At the r²SCAN+U+rVV10 level, Fe2ScCl8 (iron scandium chloride) in Cm shows a conduction-band effective mass along c of 6.7 m_e.
At the r²SCAN+U level, Ca3Fe2O6 (calcium iron oxide) in I4/mmm shows an electron effective mass in the ab plane of 1.3 m_e and a conduction-band effective mass along c of 1.7 m_e.
According to r²SCAN+rVV10, TiNbO4(OH) in Pnma has an electron effective mass along b of 0.91 m_e and an effective mass of electrons along the crystallographic a axis of 2.3 m_e.
At the r2SCAN level, Ge2B2O5 in P1 shows an electron effective mass me* at 19° to [1−1−1] of 0.93 m_e, an electron effective mass me* at 25° to [01−1] of 1.1 m_e and an electron effective mass at 15° from the a axis of 5.1 m_e.
At the r²SCAN+rVV10 level, C3H6Cl4N3O2P3 in Cmc21 shows a conduction-band effective mass along c of 1.4 m_e and an effective mass of electrons along the crystallographic a axis of 1.4 m_e.
At the r²SCAN+rVV10 level, RbCs2Ge2Cl7 in C2/m shows an effective mass of electrons along the crystallographic a axis of 0.31 m_e, an electron effective mass along b of 0.34 m_e and a conduction-band effective mass normal to the (001) plane of 9.8 m_e.
According to r2SCAN, Ba3Yb2O5Cl2 in I4/mmm has an electron effective mass in the ab plane of 23 m_e.
According to r2SCAN, SrPu4O12 (strontium plutonium oxide) in C2/m has an electron effective mass along b of 2.2 m_e and a conduction-band effective mass normal to the (001) plane of 25 m_e.
At the r²SCAN+rVV10 level, SiBr2F10 in P21/c shows a conduction-band effective mass along c of 2.3 m_e, an electron effective mass along b of 2.6 m_e and a conduction-band effective mass along the bc-plane normal of 3.1 m_e.
At the r²SCAN+U level, LaFeO4 in P-1 shows a conduction-band effective mass 20° off the bc-plane normal of 2.1 m_e, an effective mass of electrons at an angle of 18° to the crystallographic b axis of 6.3 m_e and an electron effective mass me* at 4° from the (001) normal of 15 m_e.
At the r²SCAN+rVV10 level, C20H34N4O8Pd in P-1 shows an effective mass of electrons in the [111] direction of 35 m_e.
According to r²SCAN+rVV10, Cs2S (caesium sulfide) in Pnma has a conduction-band effective mass along c of 0.34 m_e, an electron effective mass along b of 0.34 m_e and an effective mass of electrons along the crystallographic a axis of 0.40 m_e.